Computed values

At the DFT (PBE) level, aluminum incorporated on the indium sublattice (Al(In)) in Heusler InCu2Lu [Fm-3m, cubic] (1 out of 8) shows a lattice constant a of 6.541 Å, a mean distance from the doped site to its 8 nearest neighbours of 2.709 Å and a change in volume per atom of -0.986 %.
According to DFT (PBEsol), Zn4CdMgO6 [P2/m, monoclinic] has a lattice constant a of 5.352 Å, a lattice constant b of 3.069 Å and a lattice constant c of 7.508 Å.